[r2SCAN] rhombohedral LaIrZn2 [R3m]: size of the Ir NMR quadrupolar coupling CQ = 506 MHz, highest Ir NQR frequency = 253 MHz
[r²SCAN + spin-orbit coupling] GaTiSbO6 [P42nm]: relaxation-time-normalized electrical conductivity of the undoped crystal parallel to the a axis at 900 K = 8e-06 ×10¹⁸ per Ω m s, undoped electrical conductivity over relaxation time along the c axis at 900 K = 1.4e-05 ×10¹⁸ per Ω m s
[r2SCAN] tetragonal Ni6IrZn [P4/mmm], iridium-193 Mössbauer spectra: quadrupolar splitting for Ir = -0.14 mm/s, Vzz(Ir) = -0.93 ×10²¹ V/m², (Vxx − Vyy)/Vzz at the Ir site = 0.00
[r²SCAN+rVV10 with HSE06 band edges] 1T-PtS2, sulfur vacancy, at the chemical potential limit most favorable to the defect: formation energy in the -2 charge state with the Fermi level at the valence band maximum = 3.95 eV
[r2SCAN] hexagonal SrAuAl [P-6m2]: size of the Au NMR quadrupolar coupling CQ = 459 MHz, highest Au NQR frequency = 230 MHz
[r2SCAN] B3 AlP: largest linear electro-optic coefficient = 0.92 pm/V, largest product of the cubed refractive index and the Pockels coefficient = 18.4 pm/V, largest n³r divided by the dielectric constant along the field = 1.94 pm/V
[r²SCAN with dielectric-dependent hybrid r²SCAN band edges] SiO2 on Ge0.75Si0.25(001) (remark: the glass was annealed by switching bonds; this method missed its lab check): valence-band edge of Ge0.75Si0.25 above that of SiO2 = 6.25 eV, IPE threshold = 3.99 eV
[r²SCAN + spin-orbit coupling] CoNi2Pt3 [Cmmm]: MAE/V = 4.20 MJ/m³, magnetocrystalline anisotropy (MCA) = 0.69 meV per magnetic atom, μ₀H_a = 14 T, magnetic hardness parameter = 3.04, upper limit of the energy product = 113 kJ/m³